compound; system; functional; remark; largest Hirshfeld spin of one atom, on Si (charge state -1) [μB]
V_Ge near the SiO2/Si0.75Ge0.25(001) interface with Si0.75Ge0.25 coherently strained to Si; z = 2.1 Å into Si0.75Ge0.25, with z = 0 at interface 1, site surrounded by 1 Ge and 3 Si nearest neighbours; HSE; "one site in one model; the defect moves or rebonds away from this site; its rebonding leaves an atom further out short of a bond"; 0.56